HSE06+BSE run on cubic perovskite SrTiO₃ finished: median energy of the optical transitions = 5.878 eV
rVV10 run on C₄O₆ in P2₁/c, #14 finished: median energy of the optical transitions = 9.381 eV